[DFT (r2SCAN)] MoSiN2 [P3m1]: crystal density = 6.062 g/cm3, mean nearest-neighbour distance = 1.814 Å, unit cell dimension a = 2.878 Å, c-axis length = 5.805 Å, average nearest-neighbor distance at the 4-coordinate Si site = 1.744 Å
[DFT (r2SCAN)] indium orthotantalate [C2/m]: crystal density = 7.006 g/cm3, mean nearest-neighbour distance = 1.912 Å, unit cell dimension a = 10.08 Å, unit cell dimension b = 9.220 Å, c-axis length = 8.015 Å, conventional unit-cell parameter β = 113.7 degrees